According to r²SCAN on HSE06 geometries, a cobalt-for-silicon substitution in sinoite (disilicon dinitride oxide) (charge -1, spin 2, about C1 symmetry, nucleus: Si with 1 O at 1.63 Å and 3 N at 1.68 to 1.74 Å, 2.96 Å from the atom with the most spin) has a site spin magnetisation (Voronoi-cell integration) of 0.015 electrons.

According to DFT-HSE06, a palladium-for-aluminum substitution in Al7BN8 (Cm, #8) (alloy with ordered site occupancy, 4b crystallographic site with 4 adjacent nitrogen atoms, 1.90 Å away on average) has a shortest Pd–N bond length, q = -1 of 2.10 Å, an off-center displacement of Pd (charge state -1) of 0.27 Å, a shortest Pd–N bond length, q = -2 of 2.09 Å, an off-center displacement of Pd (charge state -2) of 0.47 Å, a shortest Pd–N bond length, q = -3 of 2.08 Å and an off-center displacement of Pd (charge state -3) of 0.61 Å.

According to ωB97M-V//ωB97X-D3(BJ), the gas-phase conversion of AlH(CH3)(NH2) to AlH(NH2)2 via protonolysis by NH3 with release of CH4 (remark: this method missed its lab check on activation energies) has an enthalpy of activation at 298 K (singlet pathway, from separated reactants) of 39.2 kJ/mol.

At the HSE06-D3(BJ)//r²SCAN+rVV10 level, the reaction O-H* + O-Ti(NEt2)3* → (O)2Ti(NEt2)2* + HNEt2 (later ligand exchange; following O-H* + Ti(NEt2)4 → O-Ti(NEt2)3* + HNEt2; the grafted Ti is bonded to one O of the surface) on hydroxylated anatase TiO2(001) with 4.7×10¹⁴ cm⁻² terminal OH groups (cell cross-section 1.28 nm² parallel to the surface) (remark: r2SCAN+rVV10 missed its lab check on barriers; may be largely strain; the forward barrier counts from a state in which a bond has already changed) shows a ΔE‡ (from an intermediate) of 0.27 eV, an activation energy of the reverse reaction starting from an intermediate of 0.40 eV and an overall barrier height, largest energy difference between any state and a later, higher one, counting desorption of 0.40 eV.